compound & symmetry & case & experiment & method & result \\
\hline
TiCo₂Al & #123 & (110)-oriented surface, 8.3-Å-thick slab & - & DFT-PBE & ⟨dNN⟩ 2.460 angstrom; film thickness t from the outermost nuclear positions 6.430 angstrom; smallest interatomic separation 2.380 angstrom \\
WP2 & C2/m & (100) surface, 3.7 Å film & - & RPBE & electronic density of states near the Fermi level (within about 0.2 eV) 0.577 states/eV per atom \\
B₂CTe & #160 & - & - & DFT (LDA) & electronic density of states near the Fermi level (within about 0.4 eV) 0.206 states/eV per atom \\
NiCu₂Au & #10 & - & - & PET-OMat-S (machine-learned potential) & formation energy per atom 0.04 eV per atom \\
Na₆AgAuO₂ & #225 & - & - & SevenNet-l3i5+D3(BJ) (machine-learned potential) & G_VRH 20.55 GPa; VRH Young's modulus 51.48 GPa; maximum zone-centre phonon frequency ω_max of the modelled cell 324.0 cm⁻¹; energy relative to the composition-weighted average of Na₃AuO and Na₃AgO in their Pm3̄m forms 1.441 meV/atom \\
GeS & #160 & - & GeS (amorphous): density = 3.31 g/cm³ (red-brown form, specific gravity) & DFT-PBEsol & lattice parameter a 3.760 angstrom; cell length c 9.458 angstrom; crystallographic density Dx 4.505 g/cm^3; ⟨dNN⟩ 2.557 angstrom; mean Ge–neighbor distance (6 nearest neighbors) 2.689 angstrom \\
CdHgZnS₃ & #156 & (112̄0)-oriented surface, 6.0-Å-thick slab & - & DFT-PBE & electron affinity 4.20 eV \\
SnGeSbGaTe₅ & #156 & - & - & rVV10 & atomic volume 31.1 Å³ per atom \\